Computed values

With r²SCAN, we obtain for La4YIn (P2_1/m) an electrons per atom (filled shells, In 5s) of 1.2, a band centre from the Fermi level (filled shells, In 5s) of -5.35 eV, an electrons per atom (filled shells, In 5p) of 2.2 and a band centre from the Fermi level (filled shells, In 5p) of -1.42 eV.
Calculations on Ba8SbP3I4 (R-3m) with r2SCAN+rVV10 yield an electrons per atom (filled shells, Ba 5p) of 6.0, a band centre from the valence band top (filled shells, Ba 5p) of -12.96 eV, an electrons per atom (filled shells, Sb 5s) of 1.8, a band centre from the valence band top (filled shells, Sb 5s) of -7.16 eV, an electrons per atom (filled shells, Sb 5p) of 5.0 and a band centre from the valence band top (filled shells, Sb 5p) of -0.32 eV.
With r2SCAN+rVV10, we obtain for C12H13O9Rb (P-1) an electrons per atom (filled shells, Rb 4p) of 6.0, a band centre from the valence band top (filled shells, Rb 4p) of -9.13 eV, an electrons per atom (filled shells, H 1s) of 0.6, a band centre from the valence band top (filled shells, H 1s) of -5.92 eV, an electrons per atom (filled shells, C 2p) of 2.5 and a band centre from the valence band top (filled shells, C 2p) of -4.97 eV.
With r²SCAN, we obtain for Pd12CuBi3 (P4/mmm) an electrons per atom (filled shells, Pd 4d) of 9.4, a band centre from the Fermi level (filled shells, Pd 4d) of -2.65 eV, an electrons per atom (filled shells, Cu 3d) of 9.8, a band centre from the Fermi level (filled shells, Cu 3d) of -1.83 eV, an electrons per atom (filled shells, Bi 6s) of 1.7 and a band centre from the Fermi level (filled shells, Bi 6s) of -11.30 eV.